Within DFT-PBEsol, InGa5BSb7 [R3m] (remark: without LO-TO splitting) is found to have an ω_max(Γ) of 537 cm^-1. Within DFT-PBEsol, monoclinic Cu₂HgTiSSe₃ [#8] (remark: without LO-TO splitting) is found to have an ω_max(Γ) of 393 cm^-1. Within rVV10, trigonal Hf₂SnS₃Se₃ [#156] (-3% biaxial strain in the (0001) plane) (remark: without LO-TO splitting) is found to have an ω_max(Γ) of 344 cm^-1. Within DFT-PBEsol, tetragonal Ti₃TaIn₂ [#123] (at 10 GPa) (remark: without LO-TO splitting) is found to have an ω_max(Γ) of 274 cm^-1.